Calculated properties

With AM05, we obtain for MgRhNi2C (P4/mmm, no. 123) an E_f of -0.21 eV atom⁻¹.

Calculations on MoP2 (C2/m) with LDA (remark: doubtful: it includes the strain energy of another functional's geometry) yield an E_f of -0.61 eV atom⁻¹.

With r2SCAN, we obtain for LuGaAl2S6 (R3m, no. 160) an E_f of -1.38 eV atom⁻¹.

With RPA@r2SCAN, we obtain for CdSbP (P3m1) (remark: doubtful: it includes the strain energy of another functional's geometry) an E_f of 0.16 eV atom⁻¹.

Calculations on InAl3N3As (R3m, no. 160) with SCAN (remark: doubtful: it includes the strain energy of another functional's geometry) yield an E_f of -0.69 eV atom⁻¹.

Calculations on MgAg2TiS4 (I-4, no. 82) with r2SCAN yield an E_f of -1.02 eV atom⁻¹.

With HSE06, we obtain for Pb4HgTeSe4 (I4/m) (remark: doubtful: it includes the strain energy of another functional's geometry) an E_f of -0.46 eV atom⁻¹.

Calculations on ZrTaRu2 (P4/mmm, no. 123) with r2SCAN yield an E_f of -0.53 eV atom⁻¹.

With PBEsol, we obtain for Ga3In2As4Sb (R3m, no. 160) an E_f of -0.17 eV atom⁻¹.

Calculations on Mn4S3Se (Cm, no. 8) with PET-OMat-S (machine-learned potential) (remark: not the ground state) yield an E_f of -0.48 eV atom⁻¹.

Calculations on Ti4Mo4C3N (I4mm, no. 107) with r2SCAN yield an E_f of -0.80 eV atom⁻¹.

With MACE-MPA-0 (machine-learned potential), we obtain for infinite-layer CaCuO2 an E_f of -1.92 eV atom⁻¹.